Within r2SCAN+rVV10, monolayer PdSe2 on Ti(10-10) (remark: the sheet didn't stay whole) is found to have a Wad (unrelaxed) of 6.23 J m⁻², an interlayer distance of 1.17 Å, a work function Φ of the contact of 4.06 eV and a vacuum-level shift ΔE_vac upon sheet adsorption of 1.17 eV.

the orthorhombic SrGd2O4 (001)/orthorhombic Sr2Ta2O7 (010) interface was studied in r2SCAN+rVV10, where its work of separation equals 0.851 J m⁻², its shortest distance across the interface equals 2.33 Å and its potential step due to the interface dipole equals 0.572 eV.

Within r2SCAN+rVV10 with HSE06 band edges, hexagonal YCuO2 (10-10) contacted by body-centered cubic Ta (110) (remark: this method failed a lab check: a barrier's change between two metals on one substrate) is found to have a barrier height ΦBn of 1.30 eV and a barrier height ΦBp of 2.63 eV.

Within derived from HSE06 and from an estimate of the branch point (r2SCAN), BaZnO2 (barium zinc oxide) (space group P3121) is found to have a shifted branch point energy EBP measured from the valence band edge of 2.739 eV.

the hexagonal La (0001)/body-centered cubic Nb (110) interface was studied in r2SCAN+rVV10, where its work of separation equals 2.81 J m⁻², its shortest distance across the interface equals 2.83 Å and its contact potential Vc equals -1.30 eV.

Within r2SCAN+rVV10, the tetragonal Pd4Se (110)/monoclinic Ga2Se3 (010) interface (remark: this method failed a lab check: work of separation) is found to have a work of separation of 1.81 J m⁻².

Within r2SCAN+rVV10, the cubic Ir (111)/hexagonal Ru (0001) interface is found to have a work of separation of 6.30 J m⁻², a shortest distance across the interface of 2.66 Å and a contact potential Vc of 0.502 eV.

Within r2SCAN+rVV10, the body-centered cubic Ta (100)/tetragonal CaO2 (001) interface (remark: this method failed a lab check: work of separation) is found to have a work of separation of 12.1 J m⁻².

P-3m1 TiTe2(0001) on I4/mmm Mn3Ga(001) was studied in r2SCAN+rVV10, where its work of separation equals 1.41 J m⁻², its shortest distance across the interface equals 2.63 Å and its contact potential Vc equals 0.652 eV.

the hexagonal Cr2AlC (0001)/cubic LaRu2 (111) interface was studied in r2SCAN+rVV10, where its work of separation equals 2.94 J m⁻², its shortest distance across the interface equals 2.48 Å and its contact potential Vc equals 2.03 eV.

β-BaO2H2 (10-1) grown on trigonal CaMg2Sb2 (0001) was studied in r2SCAN+rVV10 with HSE06 band edges, where its valence band step from CaMg2Sb2 to BaO2H2 equals -4.51 eV and its conduction band step from CaMg2Sb2 to BaO2H2 equals 0.795 eV.

Within r2SCAN+rVV10, the cubic ZrN (100)/cubic C (111) interface, coincidence cell 3 is found to have a shortest distance across the interface of 2.30 Å.

Within r2SCAN meta-GGA, CaSnF4 (space group P4/mmm) is found to have a lattice mismatch strain on Si(001) (best symmetry-preserving match) of 2.7 %, an epitaxial strain on Si(001) (best simple symmetry-preserving lattice match) of 2.7 % and a strain ε at the optimal simple lattice match with Si(001) of 2.7 %.

Within r2SCAN with HSE06 band edges, the Tc3Sc/a-SiO2 interface (remark: a learned potential made the glass; doubtful) is found to have a barrier height ΦBp of 5.38 eV.

Within r2SCAN meta-GGA, La2ZrO5 (space group Pnma) is found to have a V/N of 15.7 Å³/atom.

Within r2SCAN+rVV10 with HSE06 band edges, bixbyite Tm2O3 (110) contacted by α-Co2Si (101) (remark: this method failed a lab check: a barrier's change between two metals on one substrate; 4f levels left out) is found to have a barrier height ΦBn of 1.92 eV and a barrier height ΦBp of 3.72 eV.

rhombohedral RbNdS2 (0001) contacted by face-centered cubic Al (111) was studied in r2SCAN+rVV10 with HSE06 band edges (remark: this method failed a lab check: a barrier's change between two metals on one substrate; 4f levels left out), where its barrier height ΦBn equals 2.78 eV and its barrier height ΦBp equals 0.300 eV.

Within r2SCAN+rVV10, the tetragonal Sn (110)/hexagonal YCu5 (11-21) interface is found to have a work of separation of 2.51 J m⁻², a shortest distance across the interface of 2.62 Å and a contact potential Vc of 0.602 eV.

the Sr-ended orthorhombic perovskite-type SrHfO3 (010)/Au (111) interface was studied in r2SCAN+rVV10 with HSE06 band edges, where its barrier height ΦBn equals 3.78 eV.

the interface of KNb0.5Sb0.5O3 with Ba0.5Sr0.5Zr0.25Sn0.75O3 on a (001) KNbO3 substrate was studied in a dielectric-dependent hybrid+SOC, where its valence band step from Ba0.5Sr0.5Zr0.25Sn0.75O3 to KNb0.5Sb0.5O3 equals 0.0811 eV, its calculated Eg(KNb0.5Sb0.5O3) equals 4.42 eV and its calculated Eg(Ba0.5Sr0.5Zr0.25Sn0.75O3) equals 5.29 eV.

F-43m ZnSe(110) on Cc Cu2GeSe3(010) was studied in r2SCAN+rVV10, where its work of separation equals 1.07 J m⁻², its shortest distance across the interface equals 2.39 Å and its potential step due to the interface dipole equals -0.297 eV.

Within r2SCAN+rVV10, P63/mmc TaS2(0001) on F-43m CdSe(111)A, fit 2 is found to have a shortest distance across the interface of 2.13 Å.

the tetragonal Ta4N5 (100)/cubic SrS (100) interface, coincidence cell 2 was studied in r2SCAN+rVV10, where its shortest distance across the interface equals 2.50 Å and its potential step due to the interface dipole equals 1.36 eV.

a Cd (0001) contact to single-layer SnS2 was studied in r2SCAN+rVV10, where its Wad (unrelaxed) equals 0.575 J m⁻², its interlayer distance equals 2.98 Å, its work function Φ of the contact equals 3.91 eV and its vacuum-level shift ΔE_vac upon sheet adsorption equals 1.15 eV.